DFT results

Task: estimate the r2SCAN result for IrAu7 (Fm-3m).
Answer: net magnetic moment μ 0.00 μ_B/atom

Q: What does HSE06 give for Hg3SbBr2Cl (No. 6) (carriers: both)?
A: The smallest principal electron effective mass (HSE06) is 0.10 m_0, the largest principal electron effective mass (HSE06) is 0.81 m_0, the density of states effective mass for electrons mde with the HSE06 hybrid functional is 0.27 m_0, the assured DOS mass md* for electrons from HSE06 is 0.27 m_0, the HSE06 Fermi surface complexity factor for electrons is 1.5 and the assured Nv*K* for electrons (HSE06) is 1.5.

Task: estimate the r2SCAN result for MgGa2GeN4 (No. 121).
Answer: formation enthalpy -0.67 eV atom⁻¹

Task: estimate the r2SCAN, with HSE06's ε∞ result for Ca2FeO3Cl (No. 129).
Answer: total (electronic + ionic) dielectric constant 54.5

Q: What does r2SCAN+DMFT at 600 K with a fixed double counting give for the chromium titanium nitride CrTi4N5 (No. 139) (double counting: fixed, bands: r2scan, kelvin: 600) (remark: with mostly assumed scattering)?
A: The paramagnetic-state power factor at 600 K from dynamical mean-field theory is 0.0 μW/(cm K²) and the paramagnetic-state electron thermal conductivity at 600 K from dynamical mean-field theory is 35.8 W m⁻¹ K⁻¹.

Task: estimate the r2SCAN result for the (110) surface of KLiSO4 (Pna21).
Answer: VBM depth below vacuum 6.34 eV

Task: estimate the r2SCAN result for β-tantalum hemihydride (No. 21).
Answer: atomic volume 12.9 A^3/atom

Q: What does r2SCAN give for a (511) slab of pyrite-type copper disulphide?
A: The surface energy σ is 0.43 J/m².